First-principles data

| compound | space group | case | theory | result |
|---|---|---|---|---|
| tetragonal HfPd5Zn | P4/mmm, no. 123 | on the lattice of NbPd5Zn | r2SCAN meta-GGA | mean distance to the nearest neighbour 2.583 Å; mean distance from the Hf site to its 12 nearest neighbours 2.786 Å |
| AgTlGeSe4 | I-4 | on the lattice of AgInGeSe4 | r2SCAN meta-GGA | lowest optical phonon at the zone centre (negative if imaginary) 41.84 cm⁻¹ |